Q: What does RPBE ΔSCF on r2SCAN+rVV10 geometries give for a Si atom (in C3H9Si; bonded to 3 C, and to Si of the surface) of reacted SiMe3Cl (split into C3H9Si (on Si) and Cl (on Si)) on bare, unpassivated NiSi(010) (space group No. 62, Pnma setting, b shortest) (at a coverage of 0.89/nm²) (remark: its lab check passed, but had no case like this; the thin slab distorts; the surface is metastable, as it has a lower form; other products may be lower)?
A: The Si 2p3/2 binding energy (referenced to the Fermi level, calibrated to one measured line) is 99.47 eV and the binding energy offset of the silicon 2p3/2 photoemission peak from the substrate's own peak is -0.20 eV.

Task: estimate the PBEsol ΔSCF on r2SCAN+rVV10 geometries result for a surface Si atom (bonded to 3 Si, and to F of the adsorbate; 2.0 Å below the adsorbate-free surface's top heavy atom) beside reacted HfF4 (turned into ClF4Hf (with Cl from the slab, on Si)) on Si(100)-(2×1):Cl with Cl–Si–Si–Cl dimers (at a coverage of 0.85/nm²) (remark: its lab check passed, but had no case like this; other products may be lower).
Answer: Si 2p3/2 XPS peak position on a binding-energy scale zeroed at the adsorbate-free surface's vacuum level and calibrated with one measured line 106.16 eV and binding energy offset of the silicon 2p3/2 photoemission peak from the substrate's own peak 1.16 eV

Q: What does PBEsol ΔSCF on r2SCAN+rVV10 geometries give for a Si atom (in C5H13O2Si; bonded to 2 O and C, and to O of the surface) of the adsorbed product of the step O-H* + Si(nPr)(OMe)3 → O-Si(nPr)(OMe)2* + MeOH on amorphous SiO2 with 4.1 OH per nm² (coverage 0.69 per nm²) (remark: its lab check passed, but had no case like this; one small patch, and a learned potential made the glass; the surface is metastable, as it has a lower form; the product may have lower forms)?
A: The Si 2p3/2 XPS peak position on a binding-energy scale zeroed at the adsorbate-free surface's vacuum level and calibrated with one measured line is 107.94 eV and the binding energy offset of the silicon 2p3/2 photoemission peak from the substrate's own peak is -0.65 eV.

Task: estimate the r2SCAN ΔSCF on r2SCAN+rVV10 geometries result for a surface Si atom (bonded to 3 Co and 2 Si, and to O of the adsorbate; 0.1 Å below the adsorbate-free surface's top heavy atom) beside intact adsorbed OH on clean Si-Co-Si trilayer-terminated CoSi2(111) (at a coverage of 0.91/nm²) (remark: its lab check passed, but had no case like this).
Answer: Si 2p3/2 binding energy (referenced to the Fermi level, calibrated to one measured line) 99.64 eV, binding energy offset of the silicon 2p3/2 photoemission peak from the substrate's own peak 0.25 eV, Si 2p3/2 core-level shift excluding final-state screening, relative to the same line of the substrate 0.21 eV and final-state component of the Si 2p3/2 CLS (referenced to the substrate line) 0.04 eV

Task: estimate the HSE06 ΔSCF on r2SCAN+rVV10 geometries result for a surface Si atom (bonded to 3 N, and to S of the adsorbate; 1.4 Å below the adsorbate-free surface's top heavy atom) beside reacted atomic S (turned into H2NS (with NH2 from the slab, on Si)) on β-Si3N4 (0001) with surface densities of 6.0 nm⁻² for NH2 and 6.0 nm⁻² for NH (at a coverage of 0.67/nm²) (remark: its lab check passed, but had no case like this; other products may be lower).
Answer: Si 2p3/2 XPS peak position on a binding-energy scale zeroed at the adsorbate-free surface's vacuum level and calibrated with one measured line 104.87 eV and binding energy offset of the silicon 2p3/2 photoemission peak from the substrate's own peak 0.19 eV

Q: What does PBEsol ΔSCF on r2SCAN+rVV10 geometries give for a Si atom (bonded to 3 H and N) of intact adsorbed SiH3(NiPr2) on bare (0001) surface of α-Al2O3 (at a coverage of 0.73/nm²) (remark: its lab check passed, but had no case like this; at best metastable, as a reacted form is lower)?
A: The Si 2p3/2 XPS peak position on a binding-energy scale zeroed at the adsorbate-free surface's vacuum level and calibrated with one measured line is 106.32 eV.

Task: estimate the r2SCAN ΔSCF on r2SCAN+rVV10 geometries result for a surface Si atom (bonded to 4 Ti and Si, and to Ru of the adsorbate; 0.1 Å above the adsorbate-free surface's top heavy atom) beside intact adsorbed RuCp2 on bare C54-phase TiSi2(001) (at a coverage of 0.64/nm²) (remark: its lab check passed, but had no case like this; the thin slab distorts; the surface is metastable, as it has a lower form; partly dissociated, with a bond stretched by over 18%).
Answer: Si 2p3/2 binding energy (referenced to the Fermi level, calibrated to one measured line) 99.17 eV, binding energy offset of the silicon 2p3/2 photoemission peak from the substrate's own peak 0.20 eV, Si 2p3/2 core-level shift excluding final-state screening, relative to the same line of the substrate 0.22 eV and final-state component of the Si 2p3/2 CLS (referenced to the substrate line) -0.02 eV